Calculated properties

- MoSi2 (molybdenum disilicide) (space group I4/mmm), Si lattice sites left vacant at random, 5.8 defects per 100 lattice sites, i.e. 9% of the Si sublattice, static lattice, directionally averaged: r2SCAN + Kubo-Greenwood on PBEsol geometries (remark: not checked against measurements; the host has few or slow carriers, so it may be off severalfold) residual resistivity 200 μΩ cm, residual resistivity per defect concentration 34 μΩ cm per % of sites
- TiAl (titanium aluminide) (space group P4/mmm), Al lattice sites left vacant at random, 2.9 defects per 100 lattice sites, i.e. 6% of the Al sublattice, static lattice, directionally averaged: PBEsol + Kubo-Greenwood (remark: not checked against measurements; the extrapolation to zero broadening is over 20% unsure) residual resistivity 24.5 μΩ cm, residual resistivity per defect concentration 8.3 μΩ cm per % of sites
- NiSi (space group Pnma), randomly placed interstitial C atoms, 12.0 per 100 lattice sites, begun on the site that a learned potential chose, atoms at rest, averaged over directions: PBEsol + Kubo-Greenwood (remark: not checked against measurements; the interstitials may not be on their most stable site; another site could change it twofold or more; the lattice partly rebuilt itself on relaxing; a cell changed shape, which a film might not allow) residual resistivity 199 μΩ cm, residual resistivity per defect concentration 17 μΩ cm per % of sites
- WSi2 (tungsten disilicide) (space group I4/mmm), random distribution of interstitial nitrogen, concentration of 5.8 per 100 host sites, no thermal vibrations, isotropic average: PBEsol + Kubo-Greenwood (remark: not checked against measurements; the cells have too few levels near the Fermi level for a sure extrapolation; the true value may be far higher, owing to localization; the host has few or slow carriers, so it may be off severalfold) residual resistivity 379 μΩ cm, residual resistivity per defect concentration 65 μΩ cm per % of sites